Simulation summary

We ran r2SCAN on the (010) Sc6PtSe5 surface in C2/m (17.2 Å film) and found that its work function is 3.01 eV. We ran OFR2 on W substituting for V in VCuAl in P4/nmm (1 in 8) and found that its density of states within about 0.4 eV of the Fermi level is 0.520 states/eV per atom. When a neutral Ti vacancy (site 4 of 4) in ZrNbTi6Si8 in P2/m (32-atom cell, from the pure elements) is calculated with r2SCAN, the defect formation energy is 1.90 eV. We ran PBEsol on a neutral Sn-on-Ge antisite in SnGe2SiO8 in Cmmm (24-atom cell, from the pure elements) and found that its defect formation energy is 0.59 eV.